Calculated properties

CoAl6Ge2 (No. 189) (P-62m configuration, 50% heteroatomic pairs) was studied in TASK, where its N(E) within ~0.4 eV of E_F equals 0.190 states/eV per atom.
Pd2Bi (No. 36) was studied in SOGGA, where its N(E) within ~0.4 eV of E_F equals 0.353 states/eV per atom.
Within DFT (PBEsol), Fe12NiPd3 (No. 221) is found to have a N(E) within ~0.4 eV of E_F of 1.042 states/eV per atom, a spin polarization P close to the Fermi level of -58.87 %, a Hill-averaged shear modulus G_H of 65.20 GPa, a Young's modulus E in the Hill approximation of 176.3 GPa, a c11 of 237.0 GPa and a c12 of 179.4 GPa.
Within DFT (PBEsol), Fe3Pt2Pd (P4/mmm) (spins up-up-down) is found to have a N(E) within ~0.4 eV of E_F of 1.271 states/eV per atom, a spin polarization P close to the Fermi level of -9.34 %, a largest local spin magnetic moment μ_spin of 2.804 Bohr magnetons and an energy relative to the FM-initialized state of 156.5 meV per Fe atom.
Within DFT (PBEsol), VSiC2 (No. 156) (uniaxial strain ε = -0.5% along [11-20]) is found to have a N(E) within ~0.4 eV of E_F of 0.373 states/eV per atom, a strain energy of 0.261 meV atom⁻¹ and a uniaxial stress σ (positive in tension) of -1.596 GPa.
ZrB12 (No. 225) ((111) in-plane biaxial strain of +2.4%, no out-of-plane cell relaxation) was studied in DFT-LDA, where its N(E) within ~0.4 eV of E_F equals 0.106 states/eV per atom.
Mo3RuIrPt (No. 38) (at 8 gigapascals) was studied in r2SCAN meta-GGA, where its N(E) within ~0.4 eV of E_F equals 0.733 states/eV per atom.
Within r2SCAN+SOC, U4B3C5 (Pmm2) is found to have a N(E) within ~0.4 eV of E_F of 1.273 states/eV per atom.
Ni3Ag2PtCu9 (No. 8) was studied in HISS, where its N(E) within ~0.4 eV of E_F equals 0.223 states/eV per atom, its spin polarization P close to the Fermi level equals -3.69 % and its largest local spin magnetic moment μ_spin equals 0.984 Bohr magnetons.
TiMnFe2Ir2Al2 (No. 115) (P-4m2 configuration, 100% heteroatomic pairs) was studied in DFT (PBEsol), where its N(E) within ~0.4 eV of E_F equals 0.503 states/eV per atom, its spin polarization P close to the Fermi level equals 75.49 % and its largest local spin magnetic moment μ_spin equals 2.744 Bohr magnetons.
La6Bi3PTe2 (No. 12) was studied in r2SCAN meta-GGA, where its N(E) within ~0.4 eV of E_F equals 0.372 states/eV per atom.
Re2Ti2S3Te5 (No. 156) was studied in rVV10, where its N(E) within ~0.4 eV of E_F equals 0.774 states/eV per atom.